First-principles data

HfTiO4 (P2/c), H(i) defect by HSE06 -> transition level above valence band (+1/0) 3.97 eV, transition level below conduction band (+1/0) 0.86 eV, transition level above valence band (0/-1) 4.22 eV, transition level below conduction band (0/-1) 0.61 eV
YCuS2 (Pnma), Zr on Y's site by r2SCAN with HSE06 band edges -> transition level above valence band (+1/0) 1.86 eV, transition level below conduction band (+1/0) 0.81 eV
anosovite-type Ta3N5, S(N) defect, site 8f at 0 0.05 0.12 by r2SCAN with HSE06 band edges -> transition level above valence band (+1/0) 2.23 eV, transition level below conduction band (+1/0) 0.00 eV
α-AgGaO2, Cl(O) defect by HSE06 (remark: further charges may be stable) -> transition level above valence band (+1/0) 1.98 eV, transition level below conduction band (+1/0) 0.04 eV
Sr3WO6 (R-3), O(i) defect by r2SCAN with HSE06 band edges -> transition level above valence band (+2/+1) 0.57 eV, transition level below conduction band (+2/+1) 4.16 eV, transition level above valence band (+1/0) 1.35 eV, transition level below conduction band (+1/0) 3.38 eV, transition level above valence band (0/-2) 2.67 eV, transition level below conduction band (0/-2) 2.07 eV
4H-SiC (P63mc), interstitial Ar by HSE06 -> transition level above valence band (+2/+1) 1.43 eV, transition level below conduction band (+2/+1) 1.72 eV, transition level above valence band (+1/0) 1.65 eV, transition level below conduction band (+1/0) 1.49 eV
BaHgSe2 (Pmc2_1), Ba(i) defect by r2SCAN+rVV10 with HSE06 band edges (remark: further charges may be stable) -> transition level above valence band (+2/0) 0.92 eV, transition level below conduction band (+2/0) 0.65 eV
Si-I, Se(Si)–Al(Si) by r2SCAN (remark: at or just beyond a band edge in HSE06) -> transition level above valence band (0/-1) 0.89 eV